Simulation summary

DFT (r2SCAN) predicts that CaPdAl (P-62m) has a DOS at the Fermi level of 0.48 per eV per atom. r2SCAN + SOC predicts that C10H9NO3 (P-1) has a magnitude of the valence-band spin splitting of 0.00 meV, a valence-band spin-splitting strength αv of 0.00 eV Å, a CB spin splitting of 0.00 meV and a spin-splitting parameter α of the conduction band of 0.00 eV Å.